Relaxed structures from a DFT study of interstitial H in amorphous SnO2

They can include metastable forms and reference structures, such as a clean host or a free molecule. Learned potentials proposed many of the starting structures, and made any amorphous part.

A periodic cell (1 H, 104 O and 52 Sn atoms, charge +1), relaxed in HSE06:
157
Lattice="12.7129 0 0 0 12.7129 0 0 0 12.7129" pbc="T T T"
O 3.12 5.045 0.083
O 11.109 7.032 0.189
O 11.075 11.955 0.186
O 11.211 2.298 0.373
O 3.37 8.325 0.384
Sn 9.918 0.855 0.49
O 8.678 8.498 0.506
Sn 0.991 5.293 0.594
O 0.367 8.655 0.75
O 8.428 11.693 0.798
Sn 3.601 3.192 0.944
Sn 12.388 10.606 0.861
O 3.755 11.174 0.888
O 8.113 1.622 1.043
O 5.92 9.728 1.011
O 1.537 3.422 1.099
Sn 7.722 3.564 1.293
O 5.646 3.217 1.498
O 6.512 6.67 1.457
Sn 2.236 12.306 1.544
O 0.603 0.61 1.598
Sn 12.623 2.472 1.707
Sn 10.153 8.047 1.772
O 9.344 6.162 1.913
Sn 1.974 8.57 1.902
O 12.179 4.591 1.99
O 1.783 6.441 2.14
O 3.259 1.526 2.235
O 1.237 10.595 2.152
O 11 9.867 2.273
O 9.501 3.507 2.489
Sn 4.838 10.649 2.55
Sn 7.849 12.456 2.505
O 9.989 0.6 2.565
O 5.939 12.291 2.592
O 3.742 4.567 2.701
H 10.84 0.239 2.921
O 7.194 4.553 3.007
Sn 7.669 6.607 3.06
O 3.572 9.078 3.056
Sn 10.638 5.187 3.173
O 8.571 8.45 3.167
O 11.344 7.1 3.29
O 3.286 11.869 3.335
Sn 5.395 3.892 3.509
O 12.219 2.282 3.579
O 1.157 8.453 3.764
O 8.683 11.014 3.819
O 7.823 1.114 3.913
Sn 2.344 5.449 3.909
O 12.021 12.119 3.933
Sn 3.661 0.89 4.147
Sn 9.407 2.417 4.12
Sn 10.688 10.731 4.124
O 5.739 10.134 4.279
O 5.219 2.13 4.382
O 6.505 7.541 4.445
O 9.022 5.966 4.461
Sn 7.563 9.412 4.644
O 10.613 3.959 4.842
O 0.646 5.749 4.826
O 3.486 6.881 4.949
Sn 12.498 7.526 4.922
Sn 2.718 8.793 4.948
Sn 12.585 1.016 5.014
O 2.784 3.793 4.952
O 1.949 1.219 5.234
O 11.394 9.213 5.217
O 10.483 1.231 5.251
O 5.663 4.778 5.295
O 7.917 2.926 5.45
Sn 6.674 1.206 5.624
O 5.037 12.685 5.632
O 3.161 10.45 5.784
Sn 5.359 6.72 5.915
O 8.858 8.575 5.96
O 10.165 11.21 6.138
Sn 5.045 10.699 6.207
O 12.625 2.745 6.308
Sn 9.088 6.6 6.338
O 1.2 8.399 6.292
O 11.212 6.69 6.394
O 7.052 10.566 6.39
Sn 1.885 3.035 6.513
O 8.063 0.231 6.701
O 7.164 6.221 6.741
O 5.167 8.579 6.688
Sn 10.965 3.774 6.827
Sn 7.177 4.202 6.779
O 12.193 0.191 6.959
Sn 10.088 0.358 6.969
Sn 10.364 9.425 7.009
O 9.223 4.749 7.12
O 6.094 2.393 7.166
O 1.81 4.629 7.596
O 4.518 5.904 7.611
O 9.941 2.273 7.734
O 1.993 1.82 8.103
Sn 7.828 11.356 8.13
Sn 2.599 6.229 8.229
O 11.851 8.882 8.162
Sn 1.202 9.103 8.248
O 4.572 10.707 8.242
O 9.528 7.401 8.262
O 3.06 8.226 8.261
O 11.781 4.726 8.429
Sn 11.565 6.785 8.429
O 9.213 9.946 8.511
O 1.473 11.095 8.496
O 0.824 7.043 8.64
Sn 0.473 0.505 8.67
O 6.843 4.266 8.749
Sn 4.995 8.714 8.774
O 9.557 12.555 8.828
O 6.595 12.644 8.948
O 6.785 9.755 9.042
O 6.36 7.226 9.114
Sn 6.096 2.199 9.165
O 11.834 1.86 9.518
Sn 5.426 5.42 9.533
O 4.47 1.003 9.632
Sn 9.641 1.908 9.749
O 4.597 3.48 9.712
Sn 8.123 8.343 9.672
Sn 5.026 11.835 9.856
O 12.181 11.795 9.929
O 3.48 5.943 9.98
Sn 2.925 2.219 10.234
O 7.748 2.162 10.17
Sn 12.311 3.684 10.208
O 1.691 0.52 10.265
O 1.507 3.57 10.444
O 11.395 6.824 10.394
O 1.044 9.174 10.351
O 10.262 3.787 10.518
Sn 1.434 11.193 10.573
O 4.312 8.462 10.743
O 3.446 11.027 10.811
O 8.711 6.709 10.909
O 8.864 10.353 10.951
Sn 10.55 11.38 10.954
O 9.748 0.577 11.241
O 6.943 8.535 11.411
O 5.599 5.955 11.533
O 5.953 11.086 11.479
Sn 12.544 8.018 11.596
Sn 10.233 5.556 11.709
Sn 3.569 6.728 11.814
O 11.508 9.75 11.821
O 12.167 4.734 11.947
O 1.382 6.722 11.913
O 3.539 2.023 12.107
Sn 4.463 9.871 12.206
Sn 7.3 6.802 12.405
Sn 7.617 10.117 12.534
O 1.2 11.423 12.494
O 8.351 4.823 12.589

A periodic cell (1 H, 104 O and 52 Sn atoms, charge -1), relaxed in r2SCAN:
157
Lattice="12.7129 0 0 0 12.7129 0 0 0 12.7129" pbc="T T T"
O 11.063 7.006 0.186
O 11.131 12.03 0.19
O 3.373 8.336 0.37
O 8.681 8.483 0.444
O 5.683 3.415 0.45
Sn 9.807 0.788 0.631
O 10.816 2.455 0.602
Sn 1.055 5.449 0.638
O 0.321 8.628 0.709
Sn 12.255 10.515 0.808
O 8.409 11.659 0.804
O 3.611 10.998 0.934
Sn 3.778 3.539 0.995
O 5.946 9.748 1.032
O 7.937 1.547 1.103
Sn 7.52 3.52 1.193
O 6.424 6.678 1.381
Sn 2.095 12.353 1.423
Sn 12.557 2.763 1.527
O 1.712 3.779 1.67
Sn 10.04 8.005 1.811
O 9.186 6.111 1.89
Sn 1.956 8.727 1.859
O 12.065 4.65 2.106
O 1.755 6.631 2.102
O 1.099 10.651 2.129
O 10.891 9.877 2.236
Sn 7.78 12.446 2.526
O 9.219 3.503 2.557
Sn 4.801 10.646 2.553
O 5.833 12.35 2.585
O 9.797 0.419 2.69
O 4.11 2.308 2.65
O 3.98 5.047 2.666
O 6.761 4.38 2.928
Sn 7.466 6.442 3.038
O 12.642 1.681 3.102
O 8.434 8.317 3.129
O 3.542 9.084 3.075
Sn 10.431 5.124 3.174
O 11.207 7.052 3.269
O 3.307 11.912 3.33
O 1.105 8.537 3.722
Sn 5.005 3.803 3.85
Sn 2.338 5.549 3.781
O 8.619 10.948 3.808
O 7.658 1.01 4.036
Sn 9.325 2.202 4.045
Sn 10.666 10.97 4.018
Sn 3.902 0.828 4.158
O 12.379 11.858 4.209
O 5.738 10.109 4.266
O 6.413 7.477 4.437
O 8.852 5.805 4.457
Sn 7.555 9.358 4.611
O 10.679 3.762 4.697
O 2.984 3.921 4.831
O 0.661 5.816 4.762
Sn 12.424 7.583 4.816
Sn 12.709 0.962 4.91
O 5.171 2.156 4.944
O 3.444 6.912 5.025
Sn 2.659 8.811 4.955
O 11.282 9.267 5.041
O 10.591 1.166 5.199
O 2.127 1.258 5.161
O 5.707 4.749 5.458
O 8.004 2.826 5.558
O 5.126 12.587 5.717
Sn 6.733 1.155 5.832
O 3.175 10.444 5.812
O 8.807 8.533 5.949
Sn 5.348 6.701 5.958
O 0.058 2.723 6.06
O 10.171 11.233 6.121
Sn 5.082 10.638 6.219
Sn 9.06 6.571 6.312
O 11.143 6.837 6.287
O 1.105 8.459 6.25
Sn 2.038 2.981 6.376
O 7.095 10.57 6.39
Sn 11.04 3.722 6.694
O 5.229 8.578 6.715
O 8.185 0.211 6.824
Sn 7.243 4.172 6.839
O 7.165 6.224 6.814
Sn 10.399 9.392 6.886
O 12.297 0.209 6.952
Sn 10.22 0.336 6.993
O 9.258 4.702 7.044
O 6.205 2.369 7.363
O 1.911 4.599 7.4
O 4.518 5.904 7.644
O 10.078 2.241 7.732
O 2.156 1.78 8.029
O 11.806 4.742 8.154
Sn 2.565 6.199 8.185
O 3.046 8.221 8.197
O 11.82 8.856 8.151
Sn 1.165 9.088 8.21
Sn 7.888 11.326 8.16
O 9.509 7.315 8.253
O 4.558 10.722 8.262
Sn 11.544 6.685 8.37
O 9.257 9.883 8.451
O 1.536 11.093 8.467
Sn 0.576 0.466 8.639
O 0.808 7.02 8.586
O 6.909 4.309 8.847
Sn 4.983 8.73 8.769
O 9.691 12.516 8.901
O 6.649 12.653 8.982
O 6.356 7.251 9.099
O 6.793 9.772 9.054
Sn 6.206 2.244 9.343
Sn 5.427 5.455 9.529
O 11.914 1.738 9.596
Sn 8.146 8.309 9.623
O 4.616 3.504 9.732
Sn 9.779 1.917 9.769
O 4.6 1.051 9.931
O 3.444 5.94 9.947
Sn 5.071 11.833 9.872
O 12.242 11.756 9.893
Sn 2.954 2.276 10.082
O 1.788 0.523 10.238
O 1.514 3.606 10.196
O 7.899 2.217 10.262
O 1.032 9.15 10.311
O 11.409 6.727 10.369
O 10.505 3.698 10.633
Sn 1.456 11.159 10.551
O 4.277 8.519 10.704
O 3.464 11.068 10.847
O 8.723 6.687 10.861
O 8.833 10.447 10.888
Sn 10.545 11.466 10.883
Sn 12.507 3.086 10.985
O 9.781 0.627 11.317
O 6.939 8.531 11.379
O 5.559 6.027 11.495
Sn 12.477 8.009 11.538
O 5.968 11.111 11.517
Sn 10.261 5.497 11.697
Sn 3.538 6.819 11.73
O 1.368 6.787 11.837
O 11.402 9.734 11.751
O 3.125 2.233 12.22
O 12.26 4.707 12.19
Sn 4.483 9.879 12.231
H 2.122 2.114 12.413
Sn 7.32 6.77 12.371
O 1.08 11.346 12.443
O 0.597 2.059 12.51
O 8.36 4.803 12.534
Sn 7.634 10.112 12.497
O 3.063 5.144 12.706

A periodic cell (1 H, 104 O and 52 Sn atoms, charge -1), relaxed in HSE06:
157
Lattice="12.7129 0 0 0 12.7129 0 0 0 12.7129" pbc="T T T"
O 3.089 5.164 0.011
O 11.045 7.014 0.174
O 11.113 12.023 0.218
O 3.362 8.345 0.359
O 5.673 3.423 0.486
O 8.682 8.5 0.458
Sn 9.8 0.811 0.632
O 10.83 2.452 0.643
Sn 1.084 5.45 0.629
O 0.327 8.626 0.706
Sn 12.261 10.511 0.806
O 8.404 11.669 0.802
O 3.628 11.009 0.928
Sn 3.772 3.537 1.003
O 5.943 9.747 0.994
O 7.944 1.58 1.08
Sn 7.515 3.535 1.198
O 6.458 6.684 1.372
Sn 2.103 12.35 1.412
Sn 12.565 2.767 1.546
O 1.713 3.783 1.638
Sn 10.037 8.002 1.814
O 9.194 6.12 1.905
Sn 1.954 8.719 1.857
O 12.061 4.635 2.132
O 1.758 6.623 2.107
O 1.109 10.641 2.109
O 10.913 9.858 2.247
Sn 4.818 10.65 2.54
Sn 7.815 12.428 2.537
O 9.193 3.517 2.578
O 5.889 12.308 2.551
O 9.778 0.466 2.679
O 4.085 2.319 2.668
O 3.967 5.036 2.687
O 6.744 4.397 2.928
Sn 7.472 6.449 3.039
O 0.002 1.698 3.119
O 8.436 8.317 3.136
O 3.532 9.109 3.065
Sn 10.427 5.121 3.176
O 11.203 7.049 3.282
O 3.351 11.94 3.316
O 1.11 8.527 3.722
Sn 2.353 5.566 3.8
O 8.661 10.934 3.815
Sn 5.001 3.802 3.855
O 7.664 0.988 4.047
Sn 9.304 2.203 4.043
Sn 10.692 10.918 4.043
Sn 3.864 0.85 4.186
O 12.349 11.884 4.207
O 5.756 10.101 4.254
O 6.427 7.469 4.447
O 8.855 5.815 4.451
Sn 7.565 9.355 4.613
O 10.655 3.763 4.702
O 2.964 3.924 4.846
O 0.684 5.835 4.771
Sn 12.429 7.575 4.821
Sn 12.683 0.978 4.918
O 5.175 2.146 4.928
Sn 2.659 8.817 4.942
O 3.459 6.933 5.01
O 11.298 9.254 5.069
O 10.574 1.181 5.204
O 2.111 1.268 5.186
O 5.685 4.747 5.468
O 7.981 2.821 5.55
O 5.13 12.581 5.712
Sn 6.729 1.142 5.827
O 3.202 10.433 5.793
O 8.821 8.525 5.942
Sn 5.351 6.704 5.963
O 0.038 2.738 6.055
O 10.197 11.223 6.135
O 1.119 8.47 6.245
Sn 5.096 10.631 6.21
Sn 9.061 6.562 6.303
O 11.136 6.837 6.288
Sn 2.005 2.997 6.383
O 7.098 10.548 6.392
Sn 11.012 3.716 6.689
O 5.215 8.572 6.719
O 8.175 0.186 6.815
Sn 7.227 4.168 6.826
O 7.166 6.214 6.796
Sn 10.387 9.387 6.901
O 12.281 0.24 6.963
Sn 10.202 0.333 6.989
O 9.235 4.693 7.025
O 6.21 2.354 7.354
O 1.948 4.6 7.419
O 4.511 5.922 7.65
O 10.083 2.238 7.734
O 2.121 1.796 8.031
O 11.777 4.753 8.127
O 11.814 8.833 8.132
Sn 2.568 6.204 8.205
O 9.498 7.3 8.247
O 3.04 8.217 8.23
Sn 1.158 9.076 8.207
Sn 7.887 11.312 8.173
O 4.575 10.711 8.257
Sn 11.542 6.685 8.365
O 9.246 9.867 8.459
O 1.497 11.07 8.47
O 0.806 7.015 8.558
Sn 0.55 0.484 8.652
O 6.873 4.303 8.821
Sn 4.981 8.726 8.768
O 9.682 12.531 8.89
O 6.803 9.735 9.03
O 6.638 12.626 8.976
O 6.339 7.234 9.09
Sn 6.196 2.239 9.324
Sn 5.415 5.445 9.528
O 11.913 1.756 9.61
Sn 8.123 8.256 9.586
O 4.613 3.489 9.733
Sn 9.786 1.914 9.763
O 4.594 1.046 9.905
Sn 5.053 11.83 9.861
O 12.23 11.776 9.911
O 3.448 5.94 9.958
Sn 2.946 2.266 10.075
O 1.792 0.508 10.215
O 7.9 2.211 10.204
O 1.503 3.577 10.213
O 1.003 9.145 10.302
O 11.421 6.729 10.364
Sn 1.44 11.149 10.539
O 10.512 3.695 10.66
O 4.308 8.515 10.714
O 3.45 11.053 10.827
O 8.734 6.67 10.856
O 8.839 10.523 10.904
Sn 10.556 11.484 10.927
Sn 12.502 3.085 11.015
O 9.819 0.657 11.323
O 7.001 8.526 11.352
O 5.573 6.038 11.483
Sn 12.476 8.007 11.546
O 5.956 11.087 11.48
Sn 10.27 5.502 11.693
Sn 3.557 6.825 11.736
O 1.376 6.793 11.844
O 11.411 9.737 11.763
O 3.121 2.248 12.214
O 12.272 4.719 12.204
Sn 4.474 9.889 12.224
H 2.131 2.119 12.415
Sn 7.339 6.777 12.365
O 1.069 11.34 12.428
O 0.588 2.065 12.526
Sn 7.642 10.121 12.48
O 8.37 4.819 12.556

A periodic cell (104 O and 52 Sn atoms), relaxed in r2SCAN:
156
Lattice="12.7129 0 0 0 12.7129 0 0 0 12.7129" pbc="T T T"
O 3.129 5.129 0.015
O 11.671 2.114 0.219
O 11.078 7.082 0.178
O 11.13 12.004 0.152
O 3.392 8.342 0.352
O 8.672 8.496 0.429
O 5.76 3.461 0.509
Sn 9.983 0.879 0.561
Sn 1.042 5.378 0.594
O 0.397 8.672 0.667
O 8.456 11.677 0.736
Sn 3.8 3.352 0.762
Sn 12.266 10.518 0.813
O 3.718 11.096 0.835
O 8.155 1.684 0.902
O 5.94 9.728 0.995
Sn 7.613 3.593 1.148
O 1.716 3.607 1.296
O 6.449 6.688 1.388
Sn 2.16 12.165 1.423
Sn 0.098 2.602 1.836
Sn 10.058 8.036 1.793
O 9.257 6.132 1.891
Sn 1.99 8.616 1.859
O 1.302 1.026 2.068
O 12.212 4.58 2.12
O 1.717 6.554 2.099
O 1.134 10.601 2.137
O 10.936 9.889 2.247
O 9.445 3.502 2.409
Sn 4.88 10.704 2.496
O 5.966 12.353 2.458
Sn 7.904 12.459 2.466
O 9.893 0.483 2.561
O 4.046 2.408 2.591
O 3.957 5.188 2.767
O 6.901 4.401 2.91
Sn 7.524 6.493 3.029
O 3.541 9.198 3.04
O 8.468 8.377 3.104
O 3.366 12.103 3.134
Sn 10.539 5.155 3.158
O 11.282 7.077 3.244
O 11.909 2.083 3.451
Sn 5.081 3.882 3.701
O 1.151 8.494 3.715
O 8.679 10.999 3.796
O 7.769 1.108 3.9
Sn 2.366 5.622 3.893
Sn 9.505 2.255 3.973
Sn 3.781 0.997 4.146
Sn 10.71 10.962 4.057
O 12.386 11.943 4.129
O 5.752 10.172 4.224
O 8.895 5.873 4.432
O 6.434 7.538 4.403
Sn 7.561 9.405 4.586
O 5.212 2.233 4.795
O 10.604 3.902 4.786
Sn 12.438 7.612 4.842
O 2.871 3.918 4.895
O 0.675 5.854 4.863
Sn 12.616 1.002 4.976
Sn 2.665 8.914 4.953
O 3.427 7.016 5.068
O 11.303 9.283 5.061
O 10.504 1.111 5.246
O 2.02 1.314 5.172
O 5.683 4.809 5.378
O 8.032 2.88 5.481
O 5.114 12.671 5.586
Sn 6.769 1.22 5.681
O 3.171 10.608 5.684
Sn 5.352 6.758 5.918
O 8.802 8.564 5.919
O 10.178 11.233 6.133
O 12.679 2.751 6.162
O 1.1 8.577 6.238
Sn 5.067 10.732 6.17
Sn 9.045 6.597 6.3
O 11.138 6.871 6.298
O 7.071 10.593 6.352
Sn 1.939 3.049 6.464
O 5.174 8.647 6.652
O 8.13 0.228 6.774
Sn 10.966 3.771 6.765
Sn 7.204 4.192 6.763
O 7.142 6.257 6.778
Sn 10.368 9.393 6.907
O 12.235 0.216 6.984
Sn 10.153 0.336 7.022
O 9.2 4.75 7.095
O 6.18 2.381 7.253
O 1.885 4.572 7.636
O 4.497 5.961 7.603
O 9.998 2.259 7.743
O 2.015 1.845 8.117
Sn 7.826 11.358 8.12
O 11.74 4.779 8.235
Sn 2.559 6.274 8.153
O 9.503 7.391 8.222
O 3.02 8.287 8.168
O 11.801 8.911 8.176
Sn 1.14 9.153 8.214
O 4.532 10.762 8.207
Sn 11.53 6.736 8.368
O 9.2 9.928 8.432
O 1.512 11.142 8.482
O 0.793 7.085 8.564
Sn 0.509 0.519 8.674
Sn 4.961 8.761 8.716
O 6.823 4.305 8.769
O 9.608 12.536 8.914
O 6.746 9.812 9.036
O 6.621 12.678 8.967
O 6.333 7.284 9.068
Sn 6.099 2.257 9.238
Sn 5.393 5.469 9.498
O 11.814 1.769 9.631
Sn 8.113 8.37 9.605
O 4.476 1.031 9.68
Sn 9.631 1.932 9.742
O 4.558 3.512 9.791
Sn 5.037 11.855 9.837
O 3.417 5.961 9.923
O 12.21 11.763 9.904
O 7.762 2.212 10.231
O 1.678 0.529 10.309
Sn 2.914 2.217 10.288
O 1.052 9.189 10.339
O 11.389 6.796 10.361
Sn 1.443 11.196 10.566
O 1.41 3.44 10.73
O 10.319 3.693 10.706
O 4.247 8.508 10.659
O 8.692 6.766 10.825
O 3.445 11.062 10.827
O 8.838 10.399 10.872
Sn 10.516 11.455 10.872
Sn 12.25 3.074 11.088
O 9.795 0.664 11.297
O 6.884 8.58 11.377
O 5.561 6.046 11.469
Sn 12.507 8.019 11.536
O 5.958 11.139 11.481
Sn 10.222 5.61 11.67
Sn 3.55 6.796 11.726
O 1.374 6.753 11.839
O 11.447 9.757 11.755
O 3.37 1.909 12.221
O 12.142 4.772 12.165
Sn 4.521 9.85 12.16
Sn 7.292 6.828 12.356
O 8.381 4.911 12.509
Sn 7.631 10.139 12.489
O 1.079 11.531 12.492
